DFT results

| compound | symmetry | method | remark | bulk elastic modulus [GPa] |
|---|---|---|---|---|
| WVC2 | Pmm2 | MACE-MPA-0 (machine-learned potential) | - | 398 |
| NbIr$_4$ | I4/m | HISS | - | 366 |
| Ba$_2$Pt$_2$RhAuB$_4$ | C222 | GGA-PBEsol | - | 90 |
| TaNbVN$_3$ | P3 | GGA-PBEsol | - | 302 |
| Li$_2$AgAsS$_4$ | I$\bar{4}$2m | PET-MAD-S 1.6 (machine-learned potential) | - | 39 |
| CuAl$_5$ | I4/mcm | PET-MAD-S 1.6 (machine-learned potential) | - | 92 |
| Sc$_2$RuNi | Fm$\bar{3}$m | PET-OMAD-S (machine-learned potential) | - | 128 |
| SrZrCu$_2$Zn$_2$ | P$\bar{3}$m1 | HSE | - | 60 |
| Ga$_4$SnSb$_2$Se | I$\bar{4}$2m | GGA-PBEsol | - | 49 |
| Sc3GaN4 | Cmmm | PET-OMAD-S (machine-learned potential) | - | 200 |
| MgZn$_5$Te$_6$ | P$\bar{3}$1m | GGA-PBEsol | - | 60 |
| Ca3S2BrCl | Cm | PET-OMat-S (machine-learned potential) | - | 29 |
| HgZn$_4$Te$_3$S$_2$ | P1 | r²SCAN | - | 56 |
| half-Heusler TaPtGa | - | r²SCAN | - | 194 |
| SrCuGe$_2$ | R$\bar{3}$m | GGA-PBEsol | - | 63 |
| Ba$_2$RuRhGe$_2$ | P$\bar{4}$m2 | HSE | doubtful: it relaxed to a cell whose proportions differ from the given one's by over 8% | 24 |
| MgSnCu$_3$Ag | R3m | PET-OMAD-S (machine-learned potential) | - | 99 |
| InNi$_2$Ga | P4/mmm | vdW-DF2 | - | 86 |
| GaIn$_4$N$_5$ | I4/m | SevenNet-l3i5 (machine-learned potential) | - | 169 |
| B$_8$As$_7$P | P3m1 | GGA-PBEsol | - | 145 |
| FeZn3Te4 | P-42m | PET-OMat-S (machine-learned potential) | - | 45 |
| Hf$_3$Zr | Pmm2 | PET-OMAD-S (machine-learned potential) | - | 95 |
| HfZr3Ti2N6 | P-3m1 | GGA-PBEsol | - | 275 |
| RbCsAg4P2 | I-4m2 | GGA-PBEsol | - | 32 |
| TiV2WN4 | P3m1 | PET-OMAD-S (machine-learned potential) | - | 307 |
| TiTa2SiC4 | P3m1 | GGA-PBEsol | - | 202 |
| Ti$_2$VCu | P4$_2$/mmc | PET-MAD-S 1.6 (machine-learned potential) | - | 118 |
| HfScRh$_2$Cu$_2$Si$_4$ | C222 | GGA-PBEsol | - | 170 |
| CdZn$_2$S$_3$ | I$\bar{4}$m2 | PET-OMAD-S (machine-learned potential) | - | 70 |
| Na$_2$ScSbTe$_4$ | P2/m | PET-OMat-S (machine-learned potential) | - | 29 |
| SrLaAg2Sn2 | P-3m1 | GGA-PBEsol | - | 51 |
| La$_6$IrO$_{12}$ | R$\bar{3}$ | GGA-PBEsol | - | 132 |